1. monoclinic HfO2 in P21/c, C on O's site next to Ti on Hf's site, charge +1, spin 1/2, on the O site with 3 Hf at a mean 2.08 Å, about C1 symmetry, nucleus: Hf with 6 O at 2.03 to 2.24 Å and 1 C at 2.68 Å, 2.68 Å from the atom with the most spin: r²SCAN on HSE06 geometries (remark: this charge is never the stable one) net spin on the atom (in its Voronoi cell) 0.014 electrons